MACE-MPA-0+D3(BJ) (machine-learned potential) run on RbLaS₂ in No. 166, +0.8% uniaxial strain along [0001] finished: E_strained − E_unstrained = 0.315 meV/atom, uniaxial stress (tension positive) = 0.416 GPa
PBEsol run on TiO₂ (titanium(IV) oxide) in No. 62, +1.5% biaxial strain in the (010) plane finished: E_strained − E_unstrained = 4.398 meV/atom, mean biaxial stress (tension positive) = 3.045 GPa
PET-OMAD-S (machine-learned potential) run on PdPtTe₂ in No. 164, +1.2% uniaxial strain along [1-100] finished: E_strained − E_unstrained = 0.448 meV/atom, uniaxial stress (tension positive) = 0.652 GPa
PW91 run on Sb4SeTe5 in C2/m, -0.5% uniaxial strain along [100] finished: E_strained − E_unstrained = 0.075 meV/atom, uniaxial stress (tension positive) = -0.091 GPa
r2SCAN run on In₄Ga₃As₇ in No. 160, -1% biaxial strain in the (0001) plane finished: E_strained − E_unstrained = 2.201 meV/atom, mean biaxial stress (tension positive) = -1.372 GPa
PBE+D3(BJ) run on Au2WS4 in P-42m, -1.5% uniaxial strain along [110] finished: E_strained − E_unstrained = 0.788 meV/atom, uniaxial stress (tension positive) = -0.666 GPa
r2SCAN run on Ga₄TeSeS₂, 2D sheet, +4% biaxial strain in its plane finished: E_strained − E_unstrained = 26.33 meV/atom, average in-plane stress (tensile positive) = 3.293 N/m
PBE run on TiSi4C5 in R3m, -1.2% biaxial strain in the (11-20) plane finished: E_strained − E_unstrained = 4.791 meV/atom, mean biaxial stress (tension positive) = -5.789 GPa
PET-OMat-S (machine-learned potential) run on ZrMoN₂ in No. 164, -2% uniaxial strain along [0001] finished: E_strained − E_unstrained = 4.567 meV/atom, uniaxial stress (tension positive) = -6.391 GPa
PET-OMat-S (machine-learned potential) run on ordered In₀.₆Al₀.₄P in No. 119, -1% biaxial strain in the (001) plane finished: E_strained − E_unstrained = 1.542 meV/atom, mean biaxial stress (tension positive) = -1.034 GPa
SevenNet-0 (machine-learned potential) run on TiCrCo2Sb2 in R3m, +0.5% uniaxial strain along [11-20] finished: E_strained − E_unstrained = 0.111 meV/atom, uniaxial stress (tension positive) = 0.430 GPa
SevenNet-l3i5 (machine-learned potential) run on NaAgCl₂ in No. 123, +2.4% biaxial strain in the (110) plane finished: E_strained − E_unstrained = 3.338 meV/atom, mean biaxial stress (tension positive) = 0.928 GPa
r2SCAN run on ordered CoGe₀.₅Si₀.₅ in No. 4, -1.2% uniaxial strain along [001] finished: E_strained − E_unstrained = 1.338 meV/atom, uniaxial stress (tension positive) = -3.207 GPa
PET-MAD-S 1.6 (machine-learned potential) run on SnSi4C5 in I-4m2, +1.5% biaxial strain in the (100) plane finished: E_strained − E_unstrained = 7.520 meV/atom, mean biaxial stress (tension positive) = 6.933 GPa
PET-MAD-S 1.6 (machine-learned potential) run on ordered Si₀.₅Sn₀.₅ in No. 51, -3.6% biaxial strain in the (100) plane finished: E_strained − E_unstrained = 25.59 meV/atom, mean biaxial stress (tension positive) = -4.324 GPa
MEAM (force field) run on fct PtFe, -4.5% biaxial strain in the (110) plane (remark: not the ground state) finished: E_strained − E_unstrained = 41.36 meV/atom, mean biaxial stress (tension positive) = -12.51 GPa
PET-OMat-S (machine-learned potential) run on R-phase bismuth iron oxide, -4.5% biaxial strain in the (0001) plane, other dimensions held (remark: not the ground state) finished: E_strained − E_unstrained = 59.82 meV/atom, mean biaxial stress (tension positive) = -17.83 GPa
PBEsol run on β-tridymite SiO2 in P63/mmc, -0.8% uniaxial strain along [0001] finished: E_strained − E_unstrained = 0.775 meV/atom, uniaxial stress (tension positive) = -1.640 GPa
PET-MAD-S 1.6 (machine-learned potential) run on CoNiSi₄ in No. 123, -1% biaxial strain in the (001) plane finished: E_strained − E_unstrained = 1.926 meV/atom, mean biaxial stress (tension positive) = -2.477 GPa
PBEsol run on CoPd3Ni2 in Amm2, +3% biaxial strain in the (001) plane, other dimensions held (remark: doubtful) finished: E_strained − E_unstrained = 29.82 meV/atom
PBE run on ScTaO4 in P21, +1% uniaxial strain along [100] finished: E_strained − E_unstrained = 0.775 meV/atom, uniaxial stress (tension positive) = 2.453 GPa
PBE+D3(BJ) run on 2H-SnS2 in P-3m1, -0.8% biaxial strain in the (0001) plane finished: E_strained − E_unstrained = 1.397 meV/atom, mean biaxial stress (tension positive) = -1.212 GPa
MACE-MPA-0 (machine-learned potential) run on InGa₂AlO₆ in No. 146, -1.5% uniaxial strain along [1-100] finished: E_strained − E_unstrained = 1.797 meV/atom, uniaxial stress (tension positive) = -3.720 GPa
PBEsol run on GaN (gallium mononitride), -1% uniaxial strain along [0001] finished: E_strained − E_unstrained = 1.271 meV/atom, uniaxial stress (tension positive) = -3.487 GPa